Simulation summary

r²SCAN+rVV10 run on In₃Ga₄AlSe₁₂S₈ (P1) finished: formation energy = -0.52 eV per atom
r²SCAN+rVV10 run on Ta4C3P (P63/mmc) finished: volume = 12.2 Å³ per atom